[scalar-relativistic r2SCAN] strontium–tantalum neutral-atom pair in isolation, lowest electronic state found, spin-unrestricted: number of excess majority-spin electrons at a distance of 1.4 Å = 3, number of excess majority-spin electrons at a distance of 1.5 Å = 3, number of excess majority-spin electrons at a distance of 1.6 Å = 3, number of excess majority-spin electrons at a distance of 1.8 Å = 5, number of excess majority-spin electrons at a distance of 2 Å = 5, number of excess majority-spin electrons at a distance of 2.2 Å = 5
[scalar-relativistic r2SCAN] nitrogen–rubidium neutral-atom pair in isolation, lowest electronic state found, spin-unrestricted: number of excess majority-spin electrons at a distance of 1.2 Å = 0.00, number of excess majority-spin electrons at a distance of 1.3 Å = 0.00, number of excess majority-spin electrons at a distance of 1.4 Å = 0.00, number of excess majority-spin electrons at a distance of 1.5 Å = 0.00, number of excess majority-spin electrons at a distance of 1.6 Å = 0.00, number of excess majority-spin electrons at a distance of 1.8 Å = 2
[scalar-relativistic r2SCAN] neon–phosphorus neutral-atom pair in isolation, lowest electronic state found, spin-unrestricted: number of excess majority-spin electrons at a distance of 0.1 Å = 1, number of excess majority-spin electrons at a distance of 0.125 Å = 1, number of excess majority-spin electrons at a distance of 0.15 Å = 1, number of excess majority-spin electrons at a distance of 0.2 Å = 1, number of excess majority-spin electrons at a distance of 0.25 Å = 1, number of excess majority-spin electrons at a distance of 0.3 Å = 1
[scalar-relativistic CCSD(T)] an isolated pair of neutral C and Cr atoms, lowest electronic state found, spin-unrestricted (remark: unlike r2SCAN's): number of excess majority-spin electrons at a distance of 0.5 Å = 0.00